Computed values

hybrid DFT (HSE06) gives AsO16P2SbSc4 [No. 71] (uniaxial strain ∥ [010]: +2.4%, transverse dimensions constant) a strong-absorption onset (α = 10 μm⁻¹) of 6.105 eV, a power reflection coefficient at 589 nm of 10.76 %, an index of refraction n for 589 nm light of 1.977, an extinction coefficient at 589 nm of 0.000, an index of refraction n for 193 nm light of 2.607 and an extinction coefficient at 193 nm of 0.313.